According to PBEsol+U, orthorhombic perovskite NaUO3 has a computed gap between filled and empty levels of 3.121 eV.